DFT results

crystal  space group  system  functional  result
BiRhS  P213  bismuth-site vacancy (V_Bi)  DD-RSH-CAM  ε(0/+) − E_v 0.20 eV; E_c − ε(0/+) 0.55 eV
Ce3Cu4Ge4  Immm  -  r²SCAN  average Bader volume per Ce atom 20.4 Å^3; average Bader volume per Cu atom 14.9 Å^3; average Bader volume per Ge atom 21.7 Å^3
RbGdHgSe3  Cmcm  -  r2SCAN+rVV10  rubidium electric field gradient (EFG) asymmetry parameter 0.27; gadolinium electric field gradient (EFG) asymmetry parameter 0.16
Nb2IrGa  Pmmm  193Ir Mössbauer spectrum  r²SCAN  electric quadrupole splitting at the iridium nucleus -2.27 mm/s; electric field gradient (EFG) V_zz at iridium nuclei -14.5 ×10²¹ V/m²; iridium electric field gradient (EFG) asymmetry parameter 0.30